DFT results

Task: estimate the r2SCAN result for Nb4GaAl (P4/mcc).
Answer: mean Bader atomic volume of niobium 17.8 Å^3, mean Bader atomic volume of gallium 16.9 Å^3 and mean Bader atomic volume of aluminum 15.2 Å^3